compound, symmetry, functional, remark, highest optical phonon frequency at Γ [cm^-1]
InNaBr₄, P2₁2₁2₁, r2SCAN+rVV10, without LO-TO splitting, 245